Computed values

Compound; Symmetry; System; Functional; Remark; Result; experiment
La2CCl; R-3m; -; HSE03+SOC; -; "density of states within about 0.2 eV of the Fermi level 0.367 states/eV per atom; mean Fermi velocity 5.278 10⁵ m/s"; -
Cu1 Mg1 Zr2; P4mm; -; GGA-PBEsol; -; "lowest optical phonon at the zone centre (negative if imaginary) 115.8 cm⁻¹; resistivity from phonons at 300 K (in the basal plane) 31.62 μΩ cm; resistivity from phonons at 300 K (along c) 33.59 μΩ cm; electron-phonon coupling constant λ 0.434; electrons' mean free path at 300 K 5.570 nm"; -
As1 Be1 Cs2 P1 Rb2; R3m; +2.25% biaxial strain in the (0001) plane; r²SCAN+D3(BJ)-ATM; -; "lowest optical phonon at the zone centre (negative if imaginary) 28.64 cm⁻¹; mean electronic relative permittivity 4.344; long-wavelength refractive index (mean over directions) 2.084"; -
AgMg2AlTe4; I-42m; at 1.5 GPa; HSEsol; -; calculated smallest direct gap 2.763 eV; -
Ag1 K1 O4 Zn3; Cm; +1.6% biaxial strain in the (010) plane; WC; -; calculated band gap 0.22 eV; -
Al2B2P3As; P3m1; -; HISS; -; volume 16.2 Å³ per atom; -
Co1 La2 Mn1 Si6; Amm2; -0.75% biaxial strain in the (001) plane; r²SCAN; -; calculated band gap 0.00 eV; -
In5 Zn1; Cmmm; -; HSE; -; volume 25.0 Å³ per atom; -
Ni2 Pd1 Pt1 V2; Pmm2; -; r²SCAN; -; "density of states within about 0.4 eV of the Fermi level 0.797 states/eV per atom; highest zone-centre vibration of the computed cell 272.1 cm⁻¹; energy of mixing from V2Pt3Pd and V2Ni3Pd in the Pmm2 structure -11.84 meV/atom"; -
As1 I1 Te1; P63mc; -; LDA; -; "elastic constant C13 15.26 GPa; elastic constant C33 37.66 GPa; elastic constant C44 14.20 GPa; Poisson's ratio (Hill average) 0.251"; -
Mg1 Sn1 Te2; R-3m; -; HSE; doubtful; calculated smallest direct gap 1.170 eV; -
Mo1 Ta5; Cmmm; -; HSE; -; volume 17.6 Å³ per atom; -
Mo3 Ta2 Ti1; P4/mmm; -; r²SCAN-L; -; formation energy -0.12 eV per atom; -
Ag1 Ca1 Se4 Sr1 Y1; P2/m; -; r²SCAN; -; "shortest distance from Se to its first shell of neighbours 2.858 Å; longest distance from Se to its first shell of neighbours 3.086 Å"; -
Pb1 Se1; P63/mmc; -; r²SCAN; -; bulk modulus 50 GPa; Pb1 Se1 (Fm-3m): bulk modulus = 48.5 GPa
Mg1 S2 Zn1; P3m1; -1.2% biaxial strain in the (0001) plane; r²SCAN; -; strain normal to the (0001) plane 0.874 %; -